Formula & Case & Theory & Remark & Result \\
\hline
NH$_3$-promoted aqueous hydrolysis of the B–O bond in the borosilicate glass model cluster BF$_2$–OSi(OH)$_3$ & associative pathway, 3 additional explicit waters, etchant concentration 1 mol/L & ωB97M-V/SMD//B3LYP-D4 & this method missed its lab check; no saddle was found, so a constrained structure stands in for it; in ωB97M-V/SMD it lies below a neighboring minimum, so is no barrier from that side & first transition-state Gibbs energy referenced to infinitely separated reactants (boron–oxygen bond formation and 2 hydrogen transfers, 25 °C) 6.9 kJ mol⁻¹ \\
water-induced B-N bond scission in the B(NH$_2$)(OH)-NHB(NH$_2$)$_2$ model cluster for boron nitride, aqueous phase & associative mechanism, in pure water, 3 extra water molecules treated explicitly & PBE0-D3(BJ)/SMD//B3LYP-D4 & this method missed its lab check; in ωB97M-V/SMD it lies below a neighboring minimum, so is no barrier from that side & relative Gibbs energy of TS1 (B-O formation, 25 °C, separated reactants taken as zero) 73.4 kJ mol⁻¹; free energy of the H-transfer transition state TS3 relative to the isolated reactants at 25 °C 22.3 kJ mol⁻¹ \\
H$_2$O$_2$ oxidation of the Si-Si bond in SiH$_3$-SiH$_3$, a cluster model of silicon, in water & 4 extra explicit H2O, [etchant] = 1 M, multistep oxidation pathway & r2SCAN-D4/SMD//B3LYP-D4 & this method missed its lab check; in ωB97M-V/SMD it lies below a neighboring minimum, so is no barrier from that side & first transition-state Gibbs energy referenced to infinitely separated reactants (silicon–oxygen bond formation and 2 hydrogen transfers, 25 °C) 72.7 kJ mol⁻¹ \\
aqueous Ti-O scission with HF as the etching species (Ti(OH)$_3$-OTi(OH)$_3$ cluster for TiO$_2$) & 1 supplementary explicit water, [etchant] 1 mol/L, the new group coordinating to the metal as the first step & LC-ωPBE-D3(BJ)/SMD//B3LYP-D4 & this method missed its lab check; in ωB97M-V/SMD it lies below a neighboring minimum, so is no barrier from that side; includes the metal's uptake of water; the metal may hold too few waters; forms with a further bridge, which can be much lower, were left out & ΔG at 25 °C from the separated reactants to the first transition state (Ti–F bond formation with hydrogen transfer) 17.0 kJ mol⁻¹ \\
the aqueous cleavage of the Si-Si bond of Si(SiH3)2F-SiH3 (a cluster model of silicon) by OH⁻ with N(CH3)4⁺ & 3 further explicit waters, etchant at 1 mol/L, its parts already together, associative path & LC-ωPBE-D3(BJ)/SMD//B3LYP-D4 & this method missed its lab check; in ωB97M-V/SMD it lies below a neighboring minimum, so is no barrier from that side; a structure keeps a stray imaginary mode & ΔG at 25 °C from the separated reactants to the first transition state (Si–O bond formation with hydrogen transfer) 14.8 kJ mol⁻¹ \\
aqueous Si-Ge scission with HF as the etching species (SiH(GeH$_3$)F-GeH$_3$ cluster for SiGe) & associative pathway, 3 additional explicit waters, etchant concentration 1 mol/L & r2SCAN-D4/SMD//B3LYP-D4 & this method missed its lab check; in ωB97M-V/SMD it lies below a neighboring minimum, so is no barrier from that side & ΔG at 25 °C from the separated reactants to the first transition state (Si–F bond formation with hydrogen transfer) 28.2 kJ mol⁻¹; free energy of the H-transfer transition state TS3 relative to the isolated reactants at 25 °C 47.4 kJ mol⁻¹ \\
oxidation of the Si-Si bond in the silicon cluster model Si(SiH$_3$)(OH)$_2$-SiH$_3$ by H$_2$O$_2$ in aqueous solution & 2 extra explicit H2O, [etchant] = 1 M, multistep oxidation pathway & ωB97M-V/C-PCM//B3LYP-D4 & this method missed its lab check; in ωB97M-V/SMD it lies below a neighboring minimum, so is no barrier from that side & first transition-state Gibbs energy referenced to infinitely separated reactants (silicon–oxygen bond formation and 2 hydrogen transfers, 25 °C) 85.6 kJ mol⁻¹; Gibbs free energy change from the isolated reactants to the second transition state (hydrogen transfer) at 25 °C 78.2 kJ mol⁻¹ \\
Si-Si cleavage reaction between F⁻(aq) and the SiF$_3$-SiH$_2$SiH$_3$ cluster model of silicon & associative pathway, 3 additional explicit waters, etchant concentration 1 mol/L & PBE0-D3(BJ)/SMD//B3LYP-D4 & this method missed its lab check; no saddle was found, so a constrained structure stands in for it & relative Gibbs energy of TS1 (Si-F formation, 25 °C, separated reactants taken as zero) 29.4 kJ mol⁻¹ \\
the aqueous cleavage of the Si-C bond of SiF3-CH3 (a cluster model of a low-k organosilicate) by water & 1 further explicit water, in pure water, associative path & ωB97M-V/C-PCM//B3LYP-D4 & this method missed its lab check; a structure keeps a stray imaginary mode & relative Gibbs energy of TS1 (Si-O formation, 25 °C, separated reactants taken as zero) 33.5 kJ mol⁻¹ \\
the aqueous cleavage of the Si-Si bond of Si(SiH3)2F-SiH3 (a cluster model of silicon) by acid hydrolysis with H3O⁺ & 3 further explicit waters, etchant at 1 mol/L, associative path & LC-ωPBE-D3(BJ)/SMD//B3LYP-D4 & this method missed its lab check; no saddle was found, so a constrained structure stands in for it; probably too high, as the hydronium must stay beside the bond & relative Gibbs energy of TS1 (Si-O formation, 25 °C, separated reactants taken as zero) 110.0 kJ mol⁻¹ \\
splitting of the silicon model compound Si(SiH$_3$)F$_2$-SiH$_3$ at the Si-Si bond by the HF$_2$⁻ anion in water & no extra explicit waters, [etchant] = 1 mol/L, by an associative mechanism & LC-ωPBE-D3(BJ)/SMD//B3LYP-D4 & this method missed its lab check; no saddle was found, so a constrained structure stands in for it; in ωB97M-V/SMD it lies below a neighboring minimum, so is no barrier from that side; with so few waters the separated reactants lie too high, so the etchant seems too reactive & relative Gibbs energy of TS1 (Si-F formation, 25 °C, separated reactants taken as zero) 24.0 kJ mol⁻¹ \\
aqueous H$_2$O$_2$/HF oxidation of the edge SiF$_2$-Si bond on an H-terminated Si10 cage representing Si(100) & 3 additional explicit water molecules, 1 M preassociated etchant, stepwise oxidation & r2SCAN-D4/SMD//B3LYP-D4 & this method missed its lab check; in ωB97M-V/SMD it lies below a neighboring minimum, so is no barrier from that side & ΔG at 25 °C from the separated reactants to the first transition state (Si–O bond formation with hydrogen transfer) 31.8 kJ mol⁻¹ \\